A pair made of a vacant O site and interstitial H in theta-Al2O3 (space group C2/m) (charge +1, at a 3-fold site of O, Cs symmetry, local vibrational mode: the only one, mainly a stretch of Al-H) was studied in PBEsol at r²SCAN's lattice (remark: the H fills the vacancy), where its harmonic wavenumber equals 1492 cm-1.

The band of the rock of CH3 bonded to N (mixed with the antisymmetric deformation of CH3 bonded to N; the highest in wavenumber of 4 such; one mode per cell) at the reacting site after the step SiMe3(NMe2) → SiMe3* + NMe2* on bare α-quartz SiO2(0001) surface, dangling bonds closed by siloxane bridges (A_cell = 1.4 nm²) was studied in rev-vdW-DF2 (remark: such values missed their lab check in r2SCAN+rVV10; the product may have lower forms), where its harmonic wavenumber equals 1267 cm-1.

Within r²SCAN+rVV10, the band of the C-H stretch of CH bonded to two C and Ru (5 modes per cell) at the reacting site after the step RuCp2 → Ru(C5H5)* + C5H5* on bare W(110) surface (A_cell = 1.1 nm²) (remark: such values missed their lab check in r2SCAN+rVV10; the product may have lower forms) is found to have a harmonic wavenumber (intensity-weighted mean) of 3234 cm-1, an anharmonic wavenumber (Morse estimate) of 3109 cm-1 and a harmonic wavenumber with D in place of H of 2405 cm-1.

A pair made of B at the Al position and Mg at the Al position in wurtzite AlN (space group P63mc) (charge 0, Cs symmetry, local vibrational mode: the highest of 3, mainly a stretch of N-B) was studied in PBEsol at r²SCAN's lattice, where its harmonic wavenumber equals 1059 cm-1.

A pair made of Sr at the Hf position and interstitial H in ferroelectric orthorhombic HfO2 (charge -1, C1 symmetry, local vibrational mode: the 2nd highest of 3, a bend or wag of H across its bond to O) was studied in HSE06 at r²SCAN's lattice (remark: the structure may be metastable in r2SCAN), where its harmonic wavenumber equals 982 cm-1.

Within DFT-r2SCAN, a pair made of P at the C position and Si on the C site in 4H-SiC (space group P63mc) (4H polytype, charge +1, Cs symmetry, local vibrational mode: the 3rd highest of 3, mainly a stretch of Si-Si, in a phonon gap) (remark: its lab check passed, but had no case like this) is found to have a harmonic wavenumber of 658 cm-1, a harmonic wavenumber (³⁰Si in place of ²⁸Si at the defect's Si) of 650 cm-1 and a harmonic wavenumber (³⁰Si in place of ²⁸Si at a Si 2.15 Å from the defect's Si) of 652 cm-1.

Within r²SCAN+rVV10, the band of the Ti-Cl stretch of Cl bonded to Mo and Ti (one mode per cell) at the reacting site before the step TiCl2* → TiCl* + Cl* (earlier: TiCl4 dissociates at its bond to Cl, then the fragment gives Cl to the face) on bare Mo(110) surface (A_cell = 1.1 nm²) (remark: such values missed their lab check in r2SCAN+rVV10) is found to have a harmonic wavenumber of 364 cm-1.

Within r²SCAN+rVV10, the band of the symmetric Ta-C stretch of CH bonded to two C and two Ta (the lower in wavenumber of 2 such; 2 modes per cell) at the reacting site after the step RuCp2 → Ru(C5H5)* + C5H5* on bare Ta(110) surface (A_cell = 1.2 nm²) (remark: such values missed their lab check in r2SCAN+rVV10; the product may have lower forms) is found to have a harmonic wavenumber (intensity-weighted mean) of 330 cm-1 and a harmonic wavenumber with D in place of H of 316 cm-1.

Within rev-vdW-DF2, the band of the rock of CH3 bonded to Si (mixed with the wag of SiH2 bonded to C and Si; 2 modes per cell) at the reacting site after the step SiH3CH3(g) → SiH2CH3* + H* (at the two atoms of one dimer (bare Si and bare Si)) on clean Si0.5Ge0.5(001)-(2×1) surface (A_cell = 2.5 nm²) (remark: the product may have lower forms) is found to have a harmonic wavenumber (intensity-weighted mean) of 838 cm-1.

Within DFT-PBEsol, the band of the Si-Cl stretch of Cl bonded to Si (one mode per cell) at the reacting site after the step SiH3Cl(g) → SiH2Cl* + H* (at neighbouring atoms of two dimers in one row (bare Si and bare Ge)) on bare Si(001) slab with the (2×1) reconstruction (A_cell = 2.4 nm²) (remark: the product may have lower forms) is found to have a harmonic wavenumber of 527 cm-1.

Within r²SCAN+rVV10, the band of the C-H stretch of CH3 bonded to N (the 5th highest in wavenumber of 7 such; 2 modes per cell) at the reacting site after the step Ta(NMe2)5 → Ta(NMe2)4* + NMe2* on bare Ru(0001) (1.0 nm² cell) (remark: such values missed their lab check in r2SCAN+rVV10; the product may have lower forms) is found to have a harmonic wavenumber (intensity-weighted mean) of 2897 cm-1, an anharmonic wavenumber (Morse estimate) of 2774 cm-1 and a harmonic wavenumber with D in place of H of 2090 cm-1.

A pair made of La at the Hf position and P at the Si position in zircon-type HfSiO4 (charge 0, C2v symmetry, local vibrational mode: the only one) was studied in RPBE at r²SCAN's lattice (remark: its lab check passed, but had no case like this; may lie within the host's longitudinal optical band), where its harmonic wavenumber equals 1128 cm-1.

The band of the N-H stretch of hydrogen-bonded NH bonded to three Ti (2 modes per cell) at the reacting site after the step N-H* + MoO2Cl2 → N-MoO2Cl* + HCl on (111) surface of TiN with every site of the next N layer taken by NH (A_cell = 0.9 nm²) was studied in rev-vdW-DF2 (remark: such values missed their lab check in r2SCAN+rVV10; an idealized termination; the product may have lower forms), where its harmonic wavenumber (intensity-weighted mean) equals 3342 cm-1.

Within PBEsol at r²SCAN's lattice, a pair made of N at the O position and W at the In position in c-In2O3 (charge +2, C1 symmetry, local vibrational mode: the 2nd highest of 6, mostly of atoms other than the defect's N) (remark: its lab check passed, but had no case like this) is found to have a harmonic wavenumber of 675 cm-1.

A pair made of P at the N position and the N self-interstitial in wurtzite GaN (charge +1, C1 symmetry, local vibrational mode: the highest of 6 found about its light atoms) was studied in HSE06 at r²SCAN's lattice, where its harmonic wavenumber equals 810 cm-1.

The band of the antisymmetric N-C stretch of CH3 bonded to N (2 modes per cell) at the reacting site after the step N-H* + SiMe2(NMe2)2 → N-SiMe(NMe2)2* + CH4 on β-Si3N4(0001) with surface densities of 6.0 nm⁻² for NH2 and 6.0 nm⁻² for NH (A_cell = 1.5 nm²) was studied in r²SCAN+rVV10 (remark: such values missed their lab check in r2SCAN+rVV10; the product may have lower forms), where its harmonic wavenumber (intensity-weighted mean) equals 1191 cm-1 and its harmonic wavenumber with D in place of H equals 1180 cm-1.

Within RPBE at r²SCAN's lattice, In on Sn's site next to N on O's site in rutile SnO2 (space group P42/mnm) (charge +4, C1 symmetry, local vibrational mode: the 3rd highest of 4) (remark: its lab check passed, but had no case like this; may lie within the host's longitudinal optical band) is found to have a harmonic wavenumber of 799 cm-1.

Within DFT-PBEsol, the band of the rock of CH3 bonded to C (mixed with the twist of CH2 bonded to C and Ir; the 3rd highest in wavenumber of 3 such; one mode per cell) at the reacting site after the step ZnEt* → Zn* + Et* (earlier: ZnEt2 dissociates at its bond to Et) on bare Ir(111) surface (A_cell = 1.0 nm²) (remark: such values missed their lab check in r2SCAN+rVV10; the product may have lower forms) is found to have a harmonic wavenumber of 864 cm-1.

The band of the rock of CH3 bonded to N (the highest in wavenumber of 4 such; one mode per cell) at the reacting site after the step SiMe3(NMe2) → SiMe3* + NMe2* on bare Al(111) surface (A_cell = 1.1 nm²) was studied in r²SCAN+rVV10 (remark: such values missed their lab check in r2SCAN+rVV10; the product may have lower forms), where its harmonic wavenumber equals 1259 cm-1.

Within HSE06 at r²SCAN's lattice, a pair made of N at the O position and a vacant Y site in cubic Y2O3 (space group Ia-3) (charge +2, C1 symmetry, local vibrational mode: the 2nd highest of 3, an asymmetric O-N-O stretch) (remark: its lab check passed, but had no case like this) is found to have a harmonic wavenumber of 1338 cm-1.

The band of the C-H stretch of CH bonded to three C (5 modes per cell) at the reacting site before the step C-H* + Hf(NMe2)4 → C-Hf(NMe2)3* + HNMe2 on hydrogen-terminated diamond (111) surface with one H on each surface C (A_cell = 0.9 nm²) was studied in rev-vdW-DF2, where its harmonic wavenumber (intensity-weighted mean) equals 2847 cm-1.

The P self-interstitial in zinc-blende InP (charge -1, C2 symmetry, local vibrational mode: the highest of 4 found about its light atoms, mainly a stretch of P-P) was studied in DFT-r2SCAN (remark: may depend on the cell's size and k-points), where its harmonic wavenumber equals 486 cm-1.

Within DFT-HSE06, a pair made of C at the S position and Re at the Mo position in 2H-MoS2 (2H polytype, at the measured lattice, charge +1, Cs symmetry, local vibrational mode: the 2nd highest of 3, mainly a stretch of Re-C) is found to have a harmonic wavenumber of 639 cm-1.

Within DFT-r2SCAN, Al on Zn's site next to Na on Zn's site in wurtzite ZnO (space group P63mc) (charge 0, C1 symmetry, local vibrational mode: the 7th highest of 7, in a phonon gap) (remark: its lab check passed, but had no case like this) is found to have a harmonic wavenumber of 307 cm-1.

A pair made of N at the P position and S at the P position in cubic GaP (charge +1, Cs symmetry, local vibrational mode: the 2nd highest of 3) was studied in HSE06 at r²SCAN's lattice, where its harmonic wavenumber (64-site cell, one k-point) equals 484 cm-1.

Within rev-vdW-DF2, the band of the Ge-H stretch of GeH bonded to three Ge (3 modes per cell) at the reacting site after the step BH3(g) → BH2* + H* (at two bonded surface atoms (bare Ge and bare Ge)) on Ge(110) surface with all other sites capped by H (A_cell = 1.4 nm²) (remark: the product may have lower forms) is found to have a harmonic wavenumber (intensity-weighted mean) of 1973 cm-1.

Mg on Ti's site next to interstitial H in anatase TiO2 (space group I41/amd) (charge -1, C1 but nearly Cs symmetry, local vibrational mode: the 2nd highest of 2, a bend or wag of H across its bond to O) was studied in PBEsol at r²SCAN's lattice, where its harmonic wavenumber equals 899 cm-1.

Within HSE06 at r²SCAN's lattice, a pair made of B at the Ga position and interstitial H in zinc-blende GaAs (space group F-43m) (charge -1, C3v symmetry, local vibrational mode: the 3rd highest of 4, 2-fold degenerate) is found to have a harmonic wavenumber (64-site cell, one k-point) of 551 cm-1.

Within DFT-r2SCAN, a pair made of O at the Se position and P at the Se position in 2H-WSe2 (2H polytype, at the measured lattice, charge -1, C3v symmetry, local vibrational mode: the 5th highest of 5, mostly of atoms other than the defect's O and P, in a phonon gap) (remark: its lab check passed, but had no case like this) is found to have a harmonic wavenumber of 164 cm-1.

F on O's site next to interstitial H in wurtzite BeO (space group P63mc) (charge 0, Cs symmetry, local vibrational mode: the 3rd highest of 3, a bend or wag of H across its bonds to Be and Be) was studied in PBEsol at r²SCAN's lattice, where its harmonic wavenumber equals 1220 cm-1.

A pair made of C at the As position and Te at the As position in CuAu-I ordered InGaAs2 (space group P-4m2) (In and Ga in alternate (001) planes (the real alloy is mostly random), charge 0, Cs symmetry, local vibrational mode: the 2nd highest of 3, mainly a stretch of Ga-C) was studied in HSE06 at r²SCAN's lattice, where its harmonic wavenumber (64-site cell, one k-point) equals 559 cm-1.

The band of the antisymmetric C-H stretch of CH3 bonded to two Zn (the lower in wavenumber of 2 such; one mode per cell) at the reacting site after the step AlMe2* → AlMe* + Me* (earlier: AlMe3 monomer dissociates at its bond to Me) on bare amorphous InGaZnO4 (1.2 nm² cell) was studied in DFT-PBEsol (remark: such values missed their lab check in r2SCAN+rVV10; one small patch, and a learned potential made the glass; the product may have lower forms), where its harmonic wavenumber equals 2973 cm-1.